DFT results

compound & system & theory & Hirshfeld charge on the In atom [e] & Hirshfeld spin population on the In atom \\
\hline
gaseous InH3(NMe3)⁺ & doublet, in loosely held pieces, cation of: trihydrido(trimethylamine)indium & ωB97X-D3(BJ) & 0.59 & 0.15 \\